Simulation summary

| Formula | Symmetry | Case | Method | Lattice constant a [angstrom] | Lattice parameter c [angstrom] | Crystallographic density Dx [g/cm^3] | avg. NN distance rNN [angstrom] | Smallest first-neighbour distance of tin [angstrom] | d_max from Sn to its first coordination shell [angstrom] |
|---|---|---|---|---|---|---|---|---|---|
| Ba3SnTi2O9 | P4/mmm, no. 123 | [001] axis strained uniaxially by +0.8% | PBE | 4.083 | 12.32 | 6.226 | 2.190 | 2.042 | 2.159 |